Computed values

formula & space group & system & method & remark & work function [eV] \\
\hline
Ta3Mo & P21/m & (010) surface, 9.2 Å film & PBEsol & - & 4.77 \\
WReTe4 & P-1 & sheet, 2 layers & rev-vdW-DF2 & - & 4.59 \\
(010) Nb2Ni2GeSi surface & Pmc21, no. 26 & 21.3 Å thick & r2SCAN+rVV10 & - & 4.24 \\
(001) SrPdIn surface & Pnma, no. 62 & 8.5 Å thick & PBEsol & - & 2.69 \\
HfZrS2Se2 & - & bismuth-for-zirconium substitution in a sheet, 16.7% Bi doping & HSE06 & - & 6.75 \\
Pd2AgSb & Fm-3m & (110) surface, 4.6 Å film & LDA & - & 4.73 \\
Fe5Ni & - & thin film exposing the (010) face, film thickness ~15 Å, {110}-oriented with respect to the parent cubic axes, Cr in place of the outermost Fe & PBEsol & doubtful & 4.03 \\
Sc5S6 & C2/m & (010) surface, 16.3 Å film & HSE06 & - & 3.23 \\
(100) LaRu2GeP surface & I4mm, no. 107 & 8.3 Å thick & PBEsol & - & 4.12 \\
Nb2TiSe6 & - & chlorine-for-selenium substitution (next to 1 Nb and 2 Ti) in a sheet, 1 in every 18 substituted & PBEsol & - & 5.18 \\
MoSn4S10 & C2/m, no. 12 & two-dimensional (2D) nanosheet, 2L & r2SCAN+rVV10 & doubtful: the cells may differ in a second way, such as a distortion that only some of them made, so their differences needn't come from the stated change & 6.29 \\
(100) CoAl3 surface & P42/mnm, no. 136 & 6.2 Å thick & r2SCAN & - & 4.32 \\
(110) Pd4CuIn surface & C2/m, no. 12 & 10.4 Å thick & HSE06 & - & 4.69 \\
WIr3 & - & thin film exposing the (100) face, t_film ≈ 9 Å, surface ∥ parent {0001}_hex, Co replacing the outermost Ir & HSE06 & doubtful & 4.52 \\
(001) Pt2Cu surface & I4/mmm, no. 139 & 22.3 Å thick & HSE12 & - & 5.93 \\
(110) Y2InN surface & Cmcm, no. 63 & 10.3 Å thick & r2SCAN & - & 3.06 \\
(010) Ir3Zn2Ga surface & Cmmm, no. 65 & 6.4 Å thick & OFR2 & - & 4.95 \\
ZrCo2Ni4 & - & thin film exposing the (101) face, thickness: approx. 11 Å, indexing: ordered cell, substitution: Pt for outermost Ni & PBEsol & - & 5.28 \\
Ba5Ca & P4/mmm & (101) surface, 13.7 Å film & vdW-DF-cx & - & 0.64 \\
YSc2Cu & Cmcm & (110) surface, 4.2 Å film & r2SCAN+rVV10 & - & 3.09 \\
NaBH3 & P-1 & (100) surface, 14.3 Å film & TM & doubtful: a missing or small moment may come from starting with too little spin, or none & 3.96 \\
TaCu5 & - & thin film exposing the (101) face, film thickness ca. 10 Å, Miller indices {301} in the underlying tetragonal lattice, Ag substitution at the outermost Cu positions & PBEsol & - & 4.55 \\
(100) La3Ni2N3P2 surface & I4/mmm, no. 139 & 3.8 Å thick & r2SCAN & - & 2.47 \\
(100) PdGeBi surface & C2/m, no. 12 & 8.8 Å thick & r2SCAN & - & 4.33 \\
Sc5Ag4Al & P4/mmm & (110) surface, 9.6 Å film & r2SCAN & - & 3.71 \\
(001) W6Mo surface & I4/mmm, no. 139 & 11.0 Å thick & HSE06 & - & 4.02 \\
TaSn & - & thin film exposing the (001) face, about 11 Å thick, with germanium in place of the outermost tin & r2SCAN & - & 4.06 \\
(110) La2Ni3 surface & Cmce, no. 64 & 4.4 Å thick & PBEsol & - & 2.61 \\
AuGeTe4 & - & thin film exposing the (100) face, thickness: approx. 10 Å, indexing: ordered cell, substitution: Se for outermost Te & HSE06 & - & 5.66 \\
WMoRu6 & P-3m1 & (0001) surface, 8.6 Å film & PBEsol & - & 4.87 \\
(100) Rh4Zn3Sb surface & I4/mmm, no. 139 & 4.3 Å thick & PBEsol & - & 4.77 \\
(0001) IrPt3Sb8 surface & R-3, no. 148 & 11.2 Å thick & LDA & - & 4.72 \\